First-principles data

Compound, System, Method, Remark, Vertical CTL (+1 → 0) referenced to the VBM of a-ZrO2 [eV], Lattice relaxation energy following the vertical +1 → 0 transition [eV], Vertical CTL (0 → +1) referenced to the VBM of a-ZrO2 [eV], Lattice relaxation energy following the vertical 0 → +1 transition [eV], ΔQ (+1/0) [amu^½ Å]
V_O near the a-ZrO2/a-SiO2 interface, "site in the amorphous SiO2 film, 0.3 Å off interface 2, bonds to 1 silicon and 2 zirconium", HSE06 hybrid DFT, one site in one model; a metastable level; this method missed its lab check; includes rebonding, 4.77, 1.66, 1.34, 1.77, 5.6